DFT results

When monoclinic ordered Mg0.5Zn0.5O (Pm, #6) ((010) in-plane biaxial strain of +2%) is calculated with vdW-DF-cx, the conduction-band effective mass is 0.25 m₀. We ran PET-OMat-S (machine-learned potential) on orthorhombic ordered Na0.5Li0.5InSe2 (C222_1, #20) and found that its bulk modulus B_0 is 25 GPa. We ran PW91 on trigonal CNb3S2 (P-3m1, #164) (P = 12 GPa) and found that its calculated electronic band gap is 0.00 eV. We ran DFT-PBE on monoclinic CdPb3Se4 (C2/m, #12) (+3% biaxial strain parallel to (100), zero out-of-plane strain) and found that its elastic strain energy is 15.97 meV per atom and its ⟨σ_∥⟩ (tension positive) is 2.732 GPa.